Calculated properties

r2SCAN+rVV10 gives an electron trapped by its own lattice distortion in rhombohedral BiSiTe3 (R-3, #148) (remark: no self-trapped carrier was found) a stabilisation energy of the self-trapped state of 0.00 eV.